formula	space group	method	remark	result
ordered Mg0.5Cd0.5GeP2	I-4, tetragonal	r²SCAN	-	directionally averaged hole effective mass (harmonic mean) 0.285 m_e
KAlS2	R-3m, rhombohedral	SCAN	-	directionally averaged hole effective mass (harmonic mean) 0.778 m_e
BaSr2BPO3	P6_3mc, hexagonal	r2SCAN+D3(BJ)	doubtful	directionally averaged hole effective mass (harmonic mean) 1.073 m_e
ordered Zn0.5Cd0.5Se0.75Te0.25	Pm, monoclinic	r²SCAN	-	directionally averaged hole effective mass (harmonic mean) 0.278 m_e
Hg2Be3S5	R3m	r²SCAN	-	directionally averaged hole effective mass (harmonic mean) 0.656 m_e
Ba2PdSe	R-3m, rhombohedral	LMBJ	doubtful	directionally averaged hole effective mass (harmonic mean) 0.518 m_e
SrCa2N2	P-3m1, trigonal	PBEsol	-	directionally averaged hole effective mass (harmonic mean) 1.430 m_e; Hill shear modulus 30.38 GPa; VRH Young's modulus 79.51 GPa; single-crystal elastic constant C11 127.1 GPa; single-crystal elastic constant C12 53.82 GPa
ordered YIn0.5Al0.5N2	P3m1, trigonal	WC	doubtful	directionally averaged hole effective mass (harmonic mean) 1.855 m_e
LiNbF6	Fm-3m, cubic	SCAN+rVV10	doubtful	directionally averaged hole effective mass (harmonic mean) 3.500 m_e
RbMg4As3	P4/mmm, tetragonal	r²SCAN	-	directionally averaged hole effective mass (harmonic mean) 0.748 m_e
ordered CdS0.2Se0.8	I-4, tetragonal	vdW-DF-cx	-	directionally averaged hole effective mass (harmonic mean) 0.184 m_e
LiSn2I5	C2, monoclinic	PBEsol	-	directionally averaged hole effective mass (harmonic mean) 0.299 m_e; Hill shear modulus 7.55 GPa; VRH Young's modulus 19.13 GPa; Poisson's ratio (Voigt–Reuss–Hill average) 0.268; polycrystalline longitudinal sound velocity 2.223 km s⁻¹
KLiSn2Br6	R3	mTASK	-	directionally averaged hole effective mass (harmonic mean) 0.712 m_e
HfPbGe2O8	P2/m, monoclinic	HLE16	-	directionally averaged hole effective mass (harmonic mean) 2.101 m_e
TiZrSnS6	Cm, monoclinic	r2SCAN+rVV10	-	directionally averaged hole effective mass (harmonic mean) 0.924 m_e
BiInS2	R3m	LMBJ	-	directionally averaged hole effective mass (harmonic mean) 0.236 m_e
BaZn2P2	P-3m1, trigonal	PBEsol+SOC	-	directionally averaged hole effective mass (harmonic mean) 0.218 m_e
K3NbS4	I-43m, cubic	r²SCAN	-	directionally averaged hole effective mass (harmonic mean) 1.331 m_e
Ag3TaSSe3	R3m, rhombohedral	PBEsol	-	directionally averaged hole effective mass (harmonic mean) 0.622 m_e; Hill shear modulus 12.57 GPa; VRH Young's modulus 32.55 GPa; single-crystal elastic constant C11 40.87 GPa; single-crystal elastic constant C12 15.59 GPa
ordered Mg0.25Zn0.5Cd0.25Te	Pm, monoclinic	WC	-	directionally averaged hole effective mass (harmonic mean) 0.225 m_e; frequency of the highest optical mode at Γ in the computed cell 269.4 cm^-1; mixing energy relative to MgZn3Te4 and MgCd3Te4 in the Amm2 structure 7.438 meV per atom
Cd7Se6Te	R3m, rhombohedral	r²SCAN	-	directionally averaged hole effective mass (harmonic mean) 0.308 m_e
RhAlI6	C2, monoclinic	rVV10	-	directionally averaged hole effective mass (harmonic mean) 1.318 m_e; Hill shear modulus 11.30 GPa; VRH Young's modulus 28.58 GPa; Poisson's ratio (Voigt–Reuss–Hill average) 0.264
GeTiN2O	I4mm, tetragonal	AM05	-	directionally averaged hole effective mass (harmonic mean) 0.659 m_e
CaPdF6	Fm-3m, cubic	HLE17	doubtful	directionally averaged hole effective mass (harmonic mean) 5.910 m_e